SevenNet-0 (machine-learned potential) gives Al2HfTi2Zn2 (Cm) (Cm ordered phase, 50% dissimilar pairs) a volume of 16.5 Å3/atom.
N12 gives Ir2LaZn2 (I4/mmm) a volume of 18.6 Å3/atom.